Computed values

Calculations on the (100) Cu4Ag2Ni surface in I4mm, #107 (5.5 Å film) with hybrid DFT (HSE06) yield a density of states within about 0.2 eV of the Fermi energy of 0.275 states/eV per atom.
With DFT-PBEsol, we obtain for GaHgZnV in Pmmm, #47 a S-wave velocity of the polycrystalline material of 2.389 km/s and a θD^el of 319.6 K.
Calculations on neutral Sn on the Mg site (Sn_{Mg}) in Sn5Mg in P-62m, #189 (36-atom cell, Mg-rich) with SevenNet-0 (machine-learned potential) yield a formation enthalpy of 0.11 eV.
With MACE-MPA-0+D3(BJ) (machine-learned potential), we obtain for Ge replacing In (Ge_{In}) (site 2 of 2) in Ga2In4P3Sb3 in P1, #1 (1 in 8) a substitution energy of 0.78 eV.
With HSE03, we obtain for a nanosheet of stannous iodide (SnI2) in C2/m, #12 (1 layer) a CBM depth below vacuum of 3.68 eV.
With rMS-RPBEl, we obtain for Cu replacing Si (Cu_{Si}) in 1T-silicon ditelluride in P-3m1, #164 (1 in 9) (remark: doubtful: it includes the strain energy of another functional's geometry) a substitution energy of 0.06 eV.
Calculations on a neutral Pd vacancy in MgPd2Au5 in Pbam (32-atom cell) with DFT (r2SCAN) yield a density of states within about 0.4 eV of the Fermi energy of 0.276 states/eV per atom.
Calculations on the (010) PtMo2Ti3 surface in Cmmm, #65 (6.6 Å film) with DFT-PBEsol yield an E_surf of 2.35 J/m^2.
With DFT-PBEsol, we obtain for AlCuNiZr in F-43m, #216 (remark: without LO-TO splitting) a highest Γ-point phonon frequency of 278 1/cm.
With PET-MAD-S 1.6 (machine-learned potential), we obtain for P substituting for S in Cs2WSBr5 in I4mm (1 in 4) a substitution energy of 1.50 eV.
Calculations on Se substituting for S (next to 6 Ca) in Ca2MgS3 in P-3m1 (1 in 12) with LAK yield a computed widest band gap in the vicinity of the Fermi level of 3.253 eV and a computed energy gap between occupied and unoccupied states of 3.253 eV.
Calculations on the (010) surface of Ba4Ag2O in P21/m (11.7 Å film) with DFT (r2SCAN) yield an E_surf of 0.38 J/m^2.
Calculations on GaPd14Cr in P4/mmm, #123 with hybrid DFT (HSE06) yield a density of states within about 0.4 eV of the Fermi energy of 0.582 states/eV per atom, a spin polarization P close to the Fermi level of 48.02 % and a highest spin magnetic moment among all atomic sites of 3.664 μB.
With DFT (r2SCAN), we obtain for a neutral Cu vacancy (V_{Cu}) (next to 10 Cu and 2 Mg) in Cu5Mg in R32, #155 (24-atom cell, Mg-rich) a formation enthalpy of 1.09 eV.
With vdW-DF2, we obtain for neutral O at an interstitial site (O_{i}) in Zn2Ni6C in P4/mmm, #123 (36-atom cell) (remark: doubtful: the average over energy may be far from the value at the Fermi level itself, and can even change the other way) a density of states within about 0.4 eV of the Fermi energy of 0.571 states/eV per atom.
With EAM (force field), we obtain for MoTa3W5 in Imm2, #44 an atomic volume of 16.4 Å^3/atom.